Simulation summary

Crystal; System; Method; r(Cl-Sn) [Å]
gaseous tin tetrachloride (SnCl4); "Cl atom (bonded to Sn; one of 4 alike), isolated molecular species"; r2SCAN+rVV10; 2.30